## monoclinic PdPt3Ag2S6 in C2/m, #12
HSE06 hybrid DFT results
formation enthalpy: -0.43 eV per atom

## monoclinic FrCs2I3Cl6 in C2/m, #12
HSE06 hybrid DFT results
formation enthalpy: -1.20 eV per atom

## monoclinic PbLa2TiO6 in P2_1/c, #14
HSE06 hybrid DFT results
formation enthalpy: -2.90 eV per atom

## MoRhPt in I4mm
vdW-DF-cx results
remark: doubtful: it includes the strain energy of another functional's geometry
formation enthalpy: -0.27 eV per atom

## TiNiB4 in Cmmm
TM results
remark: doubtful: it includes the strain energy of another functional's geometry
formation enthalpy: -0.52 eV per atom

## monoclinic Cs2Au2TeSe5 in C2, #5
vdW-DF-cx results
remark: doubtful: it includes the strain energy of another functional's geometry
formation enthalpy: -0.45 eV per atom

## cubic TaRuP in F-43m, #216
DFT (PBEsol) results
formation enthalpy: -0.54 eV per atom

## hexagonal ZnWN2 in P6_3/mmc, #194
DFT (PBEsol) results
formation enthalpy: -0.42 eV per atom

## trigonal Ga2AlN2As in P3m1, #156
MS-PBEl results
remark: doubtful: the cell isn't fully relaxed
formation enthalpy: -0.32 eV per atom

## LuSc2S4 in C2/m
WC results
remark: doubtful: it includes the strain energy of another functional's geometry
formation enthalpy: -2.15 eV per atom

## tetragonal MgSc2Cu in P4/mmm, #123
HSE06 hybrid DFT results
formation enthalpy: -0.18 eV per atom

## cubic RbNa2As in Fm-3m, #225
r2SCAN meta-GGA results
formation enthalpy: -0.47 eV per atom